DFT results

hexagonal GaNiDy3Se7 (P6_3) / DFT (r2SCAN) / electron effective mass m*: 6.20 m_0
hexagonal Bi2Ba3Na3As (P-62m) / r2SCAN+rVV10 / n(As 4s) per atom summed over filled states: 1.8 / occupied As 4s band centre relative to the VBM: -9.35 eV / n(As 4p) per atom summed over filled states: 4.8 / occupied As 4p band centre relative to the VBM: -1.30 eV
Ba2CuAu6Si (R-3m) / DFT (r2SCAN) / average Bader volume of Ba: 26.8 Å³ / average Bader volume of Cu: 13.5 Å³ / average Bader volume of Au: 26.0 Å³ / average Bader volume of Si: 10.7 Å³
orthorhombic Rh5LaSi2 (Immm) / DFT (r2SCAN) / ε1 at 633 nm: -3.3 / imaginary relative permittivity (2nk) at 633 nm: 22
Mn3Al4Si2 (C2) / DFT (r2SCAN) / electronic DOS at the Fermi energy: 0.42 per eV per atom
Sr6In5Al (Cmmm) / DFT (r2SCAN) / mean Bader charge on strontium atoms: 1.27 e / mean Bader charge on indium atoms: -1.27 e / mean Bader charge on aluminum atoms: -1.27 e
monoclinic InCu2Br8 (C2/m) / r2SCAN+rVV10 / net magnetization: 0.09 μ_B/atom
triclinic PuNpO6 (P-1) / hybrid DFT (HSE06) / calculated bandgap energy: 2.40 eV
monoclinic OsPb2Tl2O6 (C2/m) / DFT (r2SCAN) / mean Bader charge on thallium atoms: 0.75 e / mean Bader charge on lead atoms: 1.39 e / mean Bader charge on osmium atoms: 2.41 e / mean Bader charge on oxygen atoms: -1.11 e
SrZnOsO5 (P-1) / DFT (r2SCAN) / average Bader volume of Sr: 16.5 Å³ / average Bader volume of Zn: 10.8 Å³ / average Bader volume of Os: 10.0 Å³ / average Bader volume of O: 13.5 Å³
tetragonal AmCr2NaO8 (I-4m2) / DFT (r2SCAN) / magnetization: 0.42 T
tetragonal Zn15Ag4Pd (P4/mmm) / DFT (r2SCAN) / calculated bandgap energy: 0.00 eV
monoclinic CaNi3P4O14 (P2_1/c) / r2SCAN+U / mean Bader charge on calcium atoms: 1.70 e / mean Bader charge on nickel atoms: 1.43 e / mean Bader charge on phosphorus atoms: 3.88 e / mean Bader charge on oxygen atoms: -1.54 e
orthorhombic SnO2 (tin(IV) oxide) (Pbcn) / DFT (r2SCAN) / bulk modulus B0: 196 GPa [experiment: SnO2 (P42/mnm): bulk modulus 205 GPa]
orthorhombic Pt5KGe2 (Immm) / DFT (r2SCAN) / interband contribution to ε2 at 3 eV: 11 / interband contribution to ε2 at 5 eV: 5.3
hexagonal Re2Hf (P6_3/mmc) / DFT (r2SCAN) / electric field gradient (EFG) Vzz at hafnium nuclei: -1.96 ×10²¹ V/m² / asymmetry parameter of the electric field gradient at Hf: 0.00 / Hf quadrupolar coupling magnitude: 160 MHz / highest Hf NQR frequency: 34.2 MHz
orthorhombic Al3PdSr (Pnma) / DFT (r2SCAN) / interband contribution to ε2 at 0.5 eV: 64 / interband contribution to ε2 at 0.75 eV: 52 / interband contribution to ε2 at 1 eV: 36 / interband contribution to ε2 at 1.25 eV: 24 / interband contribution to ε2 at 1.5 eV: 20 / interband contribution to ε2 at 2 eV: 18
monoclinic SnAg5Pd6 (P2/m), 119Sn Mössbauer spectrum / DFT (r2SCAN) / isomer shift at Sn nuclei (CaSnO3 or SnO2 standard): 1.61 mm/s / quadrupolar splitting for Sn: 0.46 mm/s / electric field gradient (EFG) Vzz at tin nuclei: -5.41 ×10²¹ V/m² / asymmetry parameter of the electric field gradient at Sn: 0.36
monoclinic As2TeSe6 (C2/m) / r2SCAN+rVV10 / avg. Im ε_inter for λ from 800 to 2500 nm: 4.8
Ba12Pt5P (C2/m) / r2SCAN+rVV10 / electric field gradient (EFG) Vzz at phosphorus nuclei: 0.61 ×10²¹ V/m² / asymmetry parameter of the electric field gradient at P: 0.12
monoclinic FeNiSe4 (P2_1/c) / DFT (r2SCAN) / mean atomic volume: 17.1 Å³/atom
cubic SnNiFeTi (F-43m) / DFT (r2SCAN) / electronic DOS at the Fermi energy: 0.55 per eV per atom
trigonal InAgAs2Se6 (P-31c) / r2SCAN+rVV10 / mean atomic volume: 25.5 Å³/atom
tetragonal BeMgS2 (I-42d) / DFT (r2SCAN) / electric field gradient (EFG) Vzz at magnesium nuclei: 0.91 ×10²¹ V/m² / asymmetry parameter of the electric field gradient at Mg: 0.00 / Mg quadrupolar coupling magnitude: 4.36 MHz / highest Mg NQR frequency: 1.31 MHz / electric field gradient (EFG) Vzz at beryllium nuclei: -0.032 ×10²¹ V/m² / asymmetry parameter of the electric field gradient at Be: 0.00
orthorhombic NiCuRb2O4 (Fdd2) / r2SCAN+U / E_above_hull: 105 meV per atom / crystal density: 3.51 g/cm3
C2H8AgAsF6N2 (Pnma) / r2SCAN+rVV10 / calculated minimum direct energy gap: 2.97 eV
cubic Ca3Sc2Si3O12 (calcium scandium silicate) (Ia-3d) / DFT (r2SCAN) / electric field gradient (EFG) Vzz at calcium nuclei: -3.40 ×10²¹ V/m² / asymmetry parameter of the electric field gradient at Ca: 0.37 / Ca quadrupolar coupling magnitude: 3.35 MHz / highest Ca NQR frequency: 0.709 MHz / electric field gradient (EFG) Vzz at scandium nuclei: 2.07 ×10²¹ V/m² / asymmetry parameter of the electric field gradient at Sc: 0.00
triclinic C10H12INO6S (P1) / hybrid DFT (HSE06) / calculated bandgap energy: 4.80 eV
triclinic Mo4Gd2O15 (P-1) / DFT (r2SCAN) / separation of the two highest valence bands in the VBM spin channel: 0.01 eV
hexagonal RaGaBO3F2 (P6_3/m) / r2SCAN shifted to the HSE06 gap / RI at 589 nm (polarization ⊥ c): 1.69 / index of refraction along c at a wavelength of 589 nm: 1.64
AuZn3 (Pmmn) / DFT (r2SCAN) / Drude plasma frequency: 7.97 eV / r.m.s. Fermi speed: 12.8 ×10⁵ m/s / ρ·λ: 10.4 ×10⁻¹⁶ Ω m² / lowest free-carrier plasma energy: 7.47 eV / maximum plasma energy ħω_p: 8.53 eV / resistivity scaling figure of merit ρλ for the best axis: 9.76 ×10⁻¹⁶ Ω m²
orthorhombic Rh5BaP2 (Immm) / DFT (r2SCAN) / mean Bader charge on barium atoms: 1.24 e / mean Bader charge on rhodium atoms: -0.21 e / mean Bader charge on phosphorus atoms: -0.10 e